formula	symmetry	system	method	remark	result
InVCGe	R3m	2D form, N = 3 layers	rev-vdW-DF2	doubtful	vacuum work function 4.11 eV
Ti3V2C5(010)	C2/m	thickness t = 8.4 Å	v2-sregTM	-	average DOS within approximately ±0.2 eV of the Fermi level 0.271 states/eV per atom
BaAgCuSb2(100)	P4/nmm	thickness t = 4.7 Å	HISS	-	calculated bandgap energy 0.00 eV
Pd2AuZn(110)	Fm-3m	thickness t = 6.6 Å	PET-OMat-S (machine-learned potential)	-	E_surf 1.05 J m⁻²
SrPdNiGa5(100)	Imm2	thickness t = 10.0 Å	hybrid DFT (HSE06)	-	average DOS within approximately ±0.2 eV of the Fermi level 0.371 states/eV per atom
FePt3Cu2(010)	Cmmm	thickness t = 5.8 Å	WC	doubtful: it includes the strain energy of another functional's geometry	E_surf 2.35 J m⁻²
PdNb2Te5Se	Cm	-	DFT (r2SCAN)	-	average DOS within approximately ±0.4 eV of the Fermi level 0.269 states/eV per atom
Ta2NbWS8	P3m1	neutral W vacancy, 48-atom cell, from the pure elements	DFT (LDA)	doubtful: it includes the strain energy of another functional's geometry	energy of formation 6.34 eV
HfCrFeAl	F-43m	-	MACE-MPA-0 (machine-learned potential)	-	polycrystalline longitudinal sound velocity 5.266 km/s; polycrystalline transverse sound velocity 3.069 km/s; θD from the mean sound velocity 416.6 K
anti-ReO3 cuprous nitride	-	Cu-site Cr, 1 of 24 replaced	DFT (r2SCAN)	doubtful: the moment doesn't fit the electron count, so bands are partly filled on this k-mesh	calculated HOMO-LUMO gap 0.000 eV
Zn2SSe	Cm	neutral Se on the S site (site 2 of 4), relative to the pure elements, supercell of 32 atoms	DFT (PBEsol)	doubtful: it relaxed to a cell whose proportions differ from the given one's by over 8%	energy of formation 0.30 eV
BaSr3O8	Immm	-	DFT (PBEsol)	-	electron effective mass 0.60 m_e
C8N4H24BrCl	P21	-	GLLB-SC	-	calculated bandgap energy 8.79 eV
La8AsTe4S3	R-3m	neutral vacancy on the La sublattice (next to 3 S and 3 Te), relative to the pure elements, supercell of 32 atoms	PET-OMAD-S (machine-learned potential)	-	energy of formation 1.95 eV
potassium tantalum oxide	Cmmm	neutral vacancy on the Ta sublattice, relative to the pure elements, supercell of 40 atoms	DFT (LDA)	doubtful: it includes the strain energy of another functional's geometry	energy of formation 14.43 eV
Ba2AuCuAs2(11-20)	P-6m2	thickness t = 8.8 Å	PET-MAD-S 1.6 (machine-learned potential)	-	E_surf 0.67 J m⁻²
Ca2HfTaN4	P2/m	neutral Hf vacancy, 32-atom cell, from the pure elements	MACE-MPA-0 (machine-learned potential)	-	energy of formation 4.74 eV
NbW2Mo2S10	-	sheet	DFT (PBEsol)	-	vacuum work function 5.85 eV
Ni5AgIn9	P31m	-	DFT (LDA)	-	average DOS within approximately ±0.4 eV of the Fermi level 0.323 states/eV per atom
bismuth oxytelluride	I4/mmm	Bi-site Sb, 5.56% Sb-doped	HISS+SOC	doubtful: this method may have relaxed the cell to another structure than the given one	calculated largest gap near EF 0.869 eV; calculated HOMO-LUMO gap 0.869 eV
Sr2CaAg3	P-3m1	-	DFT (LDA)	doubtful: it includes the strain energy of another functional's geometry	formation energy -0.24 eV atom⁻¹
rhodium diarsenide(001)	P2_1/c	thickness t = 11.2 Å	DFT (PBEsol)	-	average nearest-neighbour interatomic distance 2.393 angstrom; separation of the film's two opposite outermost atomic planes 9.241 angstrom; shortest interatomic distance d_min 2.348 angstrom
In5Ga2N7	I-4m2	-	DFT (LDA)	doubtful: it includes the strain energy of another functional's geometry	formation energy -0.46 eV atom⁻¹
Rb2AgCl7(100)	C2/m	thickness t = 10.0 Å	r2SCAN+rVV10	-	ionization potential 6.32 eV
Mo3WPt4	Fmm2	-	WC	doubtful: it includes the strain energy of another functional's geometry	energy relative to the composition-weighted average of MoPt and WPt in their Pmma forms -2.768 meV per atom
BaZnP(010)	C2/m	thickness t = 12.5 Å	BEEF-vdW	doubtful: the gap is so narrow that the bands may be crossed or inverted	calculated bandgap energy 0.12 eV
CuAlTe2	I-42d	Cr substituting for Al, 1 in 8	hybrid DFT (HSE06)	doubtful: it includes the strain energy of another functional's geometry	substitution energy 1.45 eV
Y3PdIn2Al3	P31m	neutral Pd on the Y site, supercell of 27 atoms	DFT (r2SCAN)	-	average DOS within approximately ±0.4 eV of the Fermi level 0.393 states/eV per atom
HfFe2Al	P4/mmm	neutral vacancy on the Hf sublattice, relative to the pure elements, supercell of 32 atoms	DFT (PBEsol)	doubtful: two programs disagree under PBEsol	energy of formation 4.15 eV
K2AlH5	P4/mmm	neutral Cu interstitial, supercell of 32 atoms	DD-RSH-CAM	-	calculated largest gap near EF 2.273 eV; calculated HOMO-LUMO gap 1.609 eV; total spin magnetic moment of the cell 1 μB; maximum local spin moment 0.023 μB
InGa2BAs4(11-20)	R3m	thickness t = 3.9 Å	hybrid DFT (HSE06)	-	ionization potential 5.73 eV
Ti2CuAl3	P6_3/mmc	neutral Ti on the Al site, supercell of 36 atoms	DFT (r2SCAN)	-	average DOS within approximately ±0.4 eV of the Fermi level 0.565 states/eV per atom; spin polarization ratio near the Fermi energy -26.34 %; total spin magnetic moment of the cell 9.706 μB; maximum local spin moment 0.792 μB